Simulation summary

formula  space group  functional  magnetic moment per atom [Bohr magnetons per atom]
CrLiSSe  R3m, #160  DFT (r2SCAN)  0.75